Computed values

r2SCAN predicts that CrHf₃N₅ [C2/m] has a volume of 11.2 Å³/atom.